Computed values

| crystal | space group | theory | index of refraction from the PBEsol high-frequency dielectric constant | minimum phonon energy ħω at q = k_CBM − k_VBM [meV] |
|---|---|---|---|---|
| RbSrTiNbO6 | Cm, #8 | PBEsol | 2.33 | 11.4 |
| SrPb(BO3)2 | R-3, #148 | PBEsol | 1.98 | 8.3 |